Simulation summary

We ran PBEsol+D3(BJ) on a (100)-oriented surface of orthorhombic ZnHgF₄ [Cmmm] (7.0-Å-thick slab) and found that its ionization potential is 8.23 eV. When the (110) surface of rutile GeO2 [P42/mnm] (6.3 Å film) is calculated with GGA-PBEsol, the ionization potential is 8.09 eV. When a two-dimensional crystal of monoclinic MoWSe₂Te₂ [Cm] (thickness of 2 layers) is calculated with rev-vdW-DF2, the ionization potential is 5.09 eV. We ran HSE on a (11-20) film of CaAl2Si2 (about 8 Å thick, with Sr for the outermost Ca) and found that its ionization potential is 3.64 eV.